{"formula": "K₂NaSc₃Se₆", "sg": "No. 8", "xc": "r²SCAN", "highest phonon frequency at q = 0 for the cell used in the calculation [1/cm]": 287.5, "alloy formation enthalpy from the R3m parent compounds KScSe₂ and NaScSe₂ [meV atom⁻¹]": 10.98}
{"formula": "In₅N₄", "sg": "No. 166", "case": "in the unit cell of Sc₅N₄", "xc": "rVV10", "average DOS within approximately ±0.2 eV of the Fermi level [states/eV per atom]": 0.070}